We ran r2SCAN+rVV10 shifted to the HSE06 gap on rhombohedral K3Ho3NpS8 in R-3m (remark: 4f levels left out) and found that its energy at which direct absorption first reaches 1 per micrometre is 3.19 eV, its calculated absorption threshold measured from the band-gap energy is 0.21 eV, its energy at which direct absorption first reaches 10 per micrometre is 4.05 eV, its 589 nm absorption coefficient due to k-conserving transitions is 0.00 per μm and its theoretical maximum power conversion efficiency of a 0.5 μm thick solar cell from direct absorption is 1.3 %.

We ran r2SCAN on CaIrZn4 in Pmma and found that its D(EF) is 0.36 per eV per atom.

When rhombohedral RbNa2PuI6 in R3 is calculated with r2SCAN+rVV10 shifted to the HSE06 gap, the energy at which direct absorption first reaches 1 per micrometre is 3.74 eV, the calculated absorption threshold measured from the band-gap energy is 0.86 eV, the energy at which direct absorption first reaches 10 per micrometre is 5.26 eV, the 589 nm absorption coefficient due to k-conserving transitions is 0.00 per μm and the theoretical maximum power conversion efficiency of a 0.5 μm thick solar cell from direct absorption is 1.2 %.

When tetragonal Mn3Pt12Sn in P4/mmm is calculated with r2SCAN, the Sn 5p PDOS per atom integrated over occupied states is 2.5 and the band center ε_5p − EF of occupied Sn states is -5.30 eV.